First-principles data

formula, space group, functional, bulk modulus (uniform strain with no internal relaxation) [GPa]
TaB2, P6/mmm, r²SCAN, 317